PBE run on ReSTe (space group I-4m2, tetragonal), neutral rhenium on the sulfur site, 24-atom supercell, referenced to the pure elements finished: formation energy = 5.2 eV
MS2 run on ZrGeO4 (space group Cmmm, orthorhombic), neutral zirconium on the germanium site, 24-atom supercell, referenced to the pure elements (remark: doubtful: it includes the strain energy of another functional's geometry) finished: formation energy = -5.3 eV
MACE-MPA-0+D3(BJ) (machine-learned potential) run on rutile TiO2, neutral oxygen monovacancy, O-rich environment, 24 atoms per supercell finished: formation energy = 4.9 eV
PBEsol run on Hf3TiC2N2 (space group R3m, rhombohedral), neutral nitrogen on the carbon site (next to 3 Hf and 3 Ti), 32-atom supercell, referenced to the pure elements finished: formation energy = -1.9 eV
rev-vdW-DF2 run on WMo2S4Se2 (space group P3m1), neutral Se vacancy (next to 3 Mo), 36-atom cell, from the pure elements finished: formation energy = 2.7 eV
MACE-MPA-0 (machine-learned potential) run on YScTa2O8 (yttrium scandium tantalum oxide) (space group P2, monoclinic), neutral tantalum monovacancy (site 1 of 2), 24-atom supercell, referenced to the pure elements finished: formation energy = 17.6 eV
SevenNet-l3i5 (machine-learned potential) run on Mo3Fe3N (molybdenum iron nitride) (space group Fd-3m, cubic), neutral iron monovacancy (6-fold site), 28-atom supercell, referenced to the pure elements (remark: not the ground state) finished: formation energy = 2.1 eV
AM05 run on LaYTa2O8 (lanthanum yttrium tantalum oxide) (space group C2, monoclinic), neutral tantalum monovacancy (site 2 of 2), 24-atom supercell, referenced to the pure elements (remark: doubtful: it includes the strain energy of another functional's geometry) finished: formation energy = 13.1 eV